First-principles data

## tetragonal Au2ZnHfS4 (space group I-42m, tetragonal)
r²SCAN results
remark: doubtful
hole effective mass (harmonic mean over directions): 3.961 mₑ